{"formula": "aqueous complex formation ([Mn(H₂O)₆]^2+ + CH₂N₅^- = [Mn(CH₂N₅)(H₂O)₅]^+ + H₂O)", "case": "ligand, in any protonation state: 5-aminotetrazolate", "xc": "ωB97M-V/SMD//B3LYP-D4 with no outer waters", "remark": "this method missed its lab check; the method's mean absolute error on like measurements is 8.1 log units", "log10 K_assoc at T = 25 °C": 3.8, "Δ_rG⦵(25 °C) [kJ mol⁻¹]": -21.9}